Relaxed structures from a DFT study of NO adsorbed on bare Cu2O(111)

They can include metastable forms and reference structures, such as a clean host or a free molecule. Learned potentials proposed many of the starting structures, and made any amorphous part.

A slab (Cu64NO33, net moment 1 μB), relaxed in r2SCAN+rVV10 with the first 48 atoms held:
98
Lattice="11.9648 0 0 -5.9824 10.3618 0 0 0 26" pbc="T T F"
O 3.5 1.739 5
O 9.482 1.739 5
O 0.509 6.92 5
O 6.491 6.92 5
Cu -1.04 2.603 5.627
Cu 4.942 2.603 5.627
Cu -4.031 7.784 5.627
Cu 1.951 7.784 5.627
Cu 3.378 0.077 5.687
Cu 9.361 0.077 5.687
Cu 2.124 2.662 5.716
Cu 8.107 2.662 5.716
Cu 0.387 5.258 5.687
Cu 6.369 5.258 5.687
Cu -0.867 7.843 5.716
Cu 5.116 7.843 5.716
O 0.505 3.472 6.111
O 6.487 3.472 6.111
O -2.486 8.653 6.111
O 3.496 8.653 6.111
Cu -2.011 4.684 6.224
Cu 3.971 4.684 6.224
Cu -5.002 9.865 6.224
Cu 0.98 9.865 6.224
O -0.15 0.395 7.472
O 5.833 0.395 7.472
O -3.141 5.576 7.472
O 2.841 5.576 7.472
Cu 0.05 3.676 7.914
Cu 6.032 3.676 7.914
Cu -2.941 8.857 7.914
Cu 3.041 8.857 7.914
Cu 1.334 1.229 8.211
Cu 4.325 1.218 8.158
Cu 7.316 1.229 8.211
Cu 10.307 1.218 8.158
Cu -1.658 6.41 8.211
Cu 1.334 6.399 8.158
Cu 4.325 6.41 8.211
Cu 7.316 6.399 8.158
Cu 2.772 3.872 8.253
Cu 8.754 3.872 8.253
Cu -0.219 9.053 8.253
Cu 5.763 9.053 8.253
O 2.842 2.11 8.836
O 8.824 2.11 8.836
O -0.149 7.291 8.836
O 5.833 7.291 8.836
O 5.734 3.739 9.742
O -0.241 3.809 9.739
O -3.253 8.969 9.732
O 2.723 8.999 9.738
Cu 4.25 4.702 10.285
Cu 7.258 4.665 10.272
Cu -4.737 9.935 10.289
Cu 5.729 2.019 10.434
Cu -0.235 2.089 10.438
Cu -1.721 4.672 10.45
Cu 1.249 4.716 10.38
Cu -3.224 7.248 10.428
Cu 2.774 7.28 10.44
Cu 1.228 9.85 10.439
Cu 4.218 9.894 10.37
Cu -1.744 9.772 10.45
Cu 2.735 1.829 10.67
Cu 8.769 1.979 10.666
Cu 5.724 6.959 10.66
Cu -0.188 7.199 10.664
O 11.696 0.359 11.077
O 2.771 5.544 11.057
O 8.72 5.516 11.073
O 5.699 0.31 11.161
Cu 5.961 9.279 12.292
Cu 3.002 4.196 12.367
O 5.595 6.38 12.448
O 2.581 1.366 12.482
O 8.755 1.824 12.511
O -0.162 7.146 12.502
Cu 8.141 4.555 12.603
Cu -0.127 5.316 12.74
Cu 8.808 0.004 12.814
Cu 1.21 2.57 12.789
Cu 10.26 2.865 12.763
Cu 4.277 7.607 12.847
Cu -1.875 7.754 12.809
Cu 1.44 7.987 12.823
Cu -3.545 9.921 12.864
Cu 0.184 10.248 12.925
Cu 5.59 4.621 13.004
Cu 7.103 7.31 12.96
Cu 4.109 2.212 13.055
Cu 7.123 2.433 13.078
O -0.158 3.614 13.317
O -3.452 8.247 13.533
O 2.979 8.686 13.453
O 5.561 2.986 13.78
N 0.033 9.755 14.641
O 0.472 10.009 15.69

A slab (Cu64NO33, net moment 1 μB), relaxed in r2SCAN+rVV10 with the first 48 atoms held:
98
Lattice="11.9648 0 0 -5.9824 10.3618 0 0 0 26" pbc="T T F"
O 3.5 1.739 5
O 9.482 1.739 5
O 0.509 6.92 5
O 6.491 6.92 5
Cu -1.04 2.603 5.627
Cu 4.942 2.603 5.627
Cu -4.031 7.784 5.627
Cu 1.951 7.784 5.627
Cu 3.378 0.077 5.687
Cu 9.361 0.077 5.687
Cu 2.124 2.662 5.716
Cu 8.107 2.662 5.716
Cu 0.387 5.258 5.687
Cu 6.369 5.258 5.687
Cu -0.867 7.843 5.716
Cu 5.116 7.843 5.716
O 0.505 3.472 6.111
O 6.487 3.472 6.111
O -2.486 8.653 6.111
O 3.496 8.653 6.111
Cu -2.011 4.684 6.224
Cu 3.971 4.684 6.224
Cu -5.002 9.865 6.224
Cu 0.98 9.865 6.224
O -0.15 0.395 7.472
O 5.833 0.395 7.472
O -3.141 5.576 7.472
O 2.841 5.576 7.472
Cu 0.05 3.676 7.914
Cu 6.032 3.676 7.914
Cu -2.941 8.857 7.914
Cu 3.041 8.857 7.914
Cu 1.334 1.229 8.211
Cu 4.325 1.218 8.158
Cu 7.316 1.229 8.211
Cu 10.307 1.218 8.158
Cu -1.658 6.41 8.211
Cu 1.334 6.399 8.158
Cu 4.325 6.41 8.211
Cu 7.316 6.399 8.158
Cu 2.772 3.872 8.253
Cu 8.754 3.872 8.253
Cu -0.219 9.053 8.253
Cu 5.763 9.053 8.253
O 2.842 2.11 8.836
O 8.824 2.11 8.836
O -0.149 7.291 8.836
O 5.833 7.291 8.836
O -0.244 3.763 9.741
O 5.726 3.772 9.743
O -3.198 8.974 9.744
O 2.711 8.971 9.729
Cu 7.244 4.71 10.286
Cu 1.215 9.918 10.286
Cu 4.247 9.872 10.262
Cu -0.239 2.042 10.443
Cu 1.258 4.631 10.4
Cu 4.234 4.647 10.395
Cu -1.706 4.701 10.364
Cu -3.184 7.247 10.43
Cu 2.742 7.246 10.403
Cu -4.684 9.872 10.396
Cu 5.746 2.071 10.487
Cu -1.718 9.85 10.457
Cu 8.793 1.759 10.665
Cu 2.798 1.965 10.661
Cu 5.858 7.011 10.671
Cu -0.179 7.095 10.668
O 11.724 0.305 11.062
O 2.748 5.52 11.076
O 8.755 5.514 11.063
O 5.747 0.355 11.168
Cu 8.6 4.041 12.261
Cu 5.489 9.278 12.321
O 8.83 1.114 12.439
O 2.724 1.868 12.491
O 5.974 6.524 12.478
O -0.209 6.821 12.507
Cu 0.316 9.495 12.523
Cu 2.726 0.043 12.735
Cu 1.075 2.648 12.795
Cu 2.577 4.884 12.839
Cu -0.236 5.012 12.848
Cu 7.36 7.71 12.787
Cu -1.694 7.888 12.775
Cu 10.181 2.302 12.868
Cu 6.156 4.73 12.883
Cu 7.382 2.122 12.978
Cu 4.359 2.621 13.003
Cu 2.892 9.702 12.97
Cu 4.414 7.303 13.054
Cu 1.415 7.446 13.075
O -3.204 8.707 13.322
O -0.45 3.335 13.465
O 6.008 3.082 13.606
O 2.954 8.07 13.759
N 3.233 3.952 14.282
O 3.64 4.292 15.34

A slab (Cu64NO33, net moment 1 μB), relaxed in r2SCAN+rVV10 with the first 48 atoms held:
98
Lattice="11.9648 0 0 -5.9824 10.3618 0 0 0 26" pbc="T T F"
O 3.5 1.739 5
O 9.482 1.739 5
O 0.509 6.92 5
O 6.491 6.92 5
Cu -1.04 2.603 5.627
Cu 4.942 2.603 5.627
Cu -4.031 7.784 5.627
Cu 1.951 7.784 5.627
Cu 3.378 0.077 5.687
Cu 9.361 0.077 5.687
Cu 2.124 2.662 5.716
Cu 8.107 2.662 5.716
Cu 0.387 5.258 5.687
Cu 6.369 5.258 5.687
Cu -0.867 7.843 5.716
Cu 5.116 7.843 5.716
O 0.505 3.472 6.111
O 6.487 3.472 6.111
O -2.486 8.653 6.111
O 3.496 8.653 6.111
Cu -2.011 4.684 6.224
Cu 3.971 4.684 6.224
Cu -5.002 9.865 6.224
Cu 0.98 9.865 6.224
O -0.15 0.395 7.472
O 5.833 0.395 7.472
O -3.141 5.576 7.472
O 2.841 5.576 7.472
Cu 0.05 3.676 7.914
Cu 6.032 3.676 7.914
Cu -2.941 8.857 7.914
Cu 3.041 8.857 7.914
Cu 1.334 1.229 8.211
Cu 4.325 1.218 8.158
Cu 7.316 1.229 8.211
Cu 10.307 1.218 8.158
Cu -1.658 6.41 8.211
Cu 1.334 6.399 8.158
Cu 4.325 6.41 8.211
Cu 7.316 6.399 8.158
Cu 2.772 3.872 8.253
Cu 8.754 3.872 8.253
Cu -0.219 9.053 8.253
Cu 5.763 9.053 8.253
O 2.842 2.11 8.836
O 8.824 2.11 8.836
O -0.149 7.291 8.836
O 5.833 7.291 8.836
O -0.223 3.811 9.746
O 5.735 3.787 9.734
O 2.732 8.919 9.739
O -3.24 8.991 9.739
Cu 7.243 4.735 10.276
Cu 1.235 9.863 10.287
Cu 4.242 9.867 10.264
Cu -0.243 2.091 10.442
Cu 5.749 2.067 10.433
Cu -1.704 4.722 10.374
Cu 1.287 4.654 10.435
Cu 2.77 7.202 10.438
Cu -3.214 7.27 10.436
Cu -1.744 9.845 10.438
Cu -4.715 9.904 10.395
Cu 4.247 4.609 10.463
Cu 8.802 1.771 10.662
Cu 2.769 2.017 10.663
Cu 5.826 7.02 10.672
Cu -0.214 7.141 10.666
O 5.751 0.338 11.085
O 11.697 0.354 11.054
O 8.752 5.536 11.063
O 2.784 5.496 11.173
Cu 8.541 4.088 12.277
O 8.862 1.174 12.447
Cu 5.471 9.365 12.357
O 2.682 1.965 12.5
O 5.923 6.563 12.489
O -0.283 6.95 12.508
Cu 0.309 9.672 12.586
Cu 2.657 0.137 12.742
Cu 4.391 2.584 12.813
Cu 1.068 2.779 12.832
Cu -0.341 5.133 12.826
Cu 7.297 7.764 12.796
Cu -1.766 8.016 12.765
Cu 7.371 2.133 12.948
Cu 10.186 2.389 12.868
Cu 6.068 4.755 12.858
Cu 2.313 5.041 12.928
Cu 4.377 7.381 13.049
Cu 2.88 9.772 12.991
Cu 1.347 7.569 13.075
O -3.293 8.799 13.324
O 5.971 3.081 13.525
O -0.475 3.456 13.478
O 2.91 8.135 13.766
N 2.43 4.512 14.637
O 1.965 4.745 15.681

A slab (Cu64NO33, net moment 1 μB), relaxed in r2SCAN+rVV10 with the first 48 atoms held:
98
Lattice="11.9648 0 0 -5.9824 10.3618 0 0 0 26" pbc="T T F"
O 3.5 1.739 5
O 9.482 1.739 5
O 0.509 6.92 5
O 6.491 6.92 5
Cu -1.04 2.603 5.627
Cu 4.942 2.603 5.627
Cu -4.031 7.784 5.627
Cu 1.951 7.784 5.627
Cu 3.378 0.077 5.687
Cu 9.361 0.077 5.687
Cu 2.124 2.662 5.716
Cu 8.107 2.662 5.716
Cu 0.387 5.258 5.687
Cu 6.369 5.258 5.687
Cu -0.867 7.843 5.716
Cu 5.116 7.843 5.716
O 0.505 3.472 6.111
O 6.487 3.472 6.111
O -2.486 8.653 6.111
O 3.496 8.653 6.111
Cu -2.011 4.684 6.224
Cu 3.971 4.684 6.224
Cu -5.002 9.865 6.224
Cu 0.98 9.865 6.224
O -0.15 0.395 7.472
O 5.833 0.395 7.472
O -3.141 5.576 7.472
O 2.841 5.576 7.472
Cu 0.05 3.676 7.914
Cu 6.032 3.676 7.914
Cu -2.941 8.857 7.914
Cu 3.041 8.857 7.914
Cu 1.334 1.229 8.211
Cu 4.325 1.218 8.158
Cu 7.316 1.229 8.211
Cu 10.307 1.218 8.158
Cu -1.658 6.41 8.211
Cu 1.334 6.399 8.158
Cu 4.325 6.41 8.211
Cu 7.316 6.399 8.158
Cu 2.772 3.872 8.253
Cu 8.754 3.872 8.253
Cu -0.219 9.053 8.253
Cu 5.763 9.053 8.253
O 2.842 2.11 8.836
O 8.824 2.11 8.836
O -0.149 7.291 8.836
O 5.833 7.291 8.836
O -0.247 3.755 9.742
O 5.746 3.808 9.738
O -3.265 9.014 9.737
O 2.724 8.957 9.732
Cu -1.734 4.71 10.292
Cu 1.284 4.664 10.277
Cu 1.241 9.928 10.285
Cu -0.261 2.034 10.429
Cu 5.749 2.09 10.44
Cu 7.231 4.73 10.366
Cu 2.764 7.235 10.424
Cu -3.215 7.296 10.441
Cu 4.232 9.772 10.44
Cu -4.76 9.867 10.438
Cu -1.77 9.902 10.376
Cu 4.266 4.66 10.458
Cu 8.715 1.813 10.669
Cu 2.776 2.02 10.666
Cu -0.289 6.98 10.663
Cu 5.8 7.2 10.666
O 8.751 5.558 11.049
O 11.667 0.323 11.146
O 5.714 0.36 11.077
O 2.747 5.507 11.084
Cu -0.005 9.292 12.302
Cu 8.929 4.197 12.353
O 8.565 1.323 12.477
O 2.737 1.932 12.513
O -0.459 6.432 12.457
O 5.833 7.142 12.505
Cu 2.041 4.709 12.656
Cu 5.891 5.31 12.738
Cu 2.787 0.108 12.801
Cu 7.203 2.535 12.795
Cu 4.291 2.904 12.751
Cu -1.755 7.685 12.837
Cu 4.111 7.725 12.813
Cu -4.557 8.04 12.817
Cu 2.439 9.878 12.866
Cu -5.827 10.297 12.92
Cu -0.464 4.677 13.022
Cu 1.089 7.294 12.97
Cu 10.064 2.221 13.053
Cu 1.096 2.522 13.073
O 5.856 3.606 13.315
O -3.036 8.789 13.435
O 2.525 8.2 13.532
O -0.476 3.037 13.786
N 5.995 9.808 14.635
O -5.525 10.062 15.682
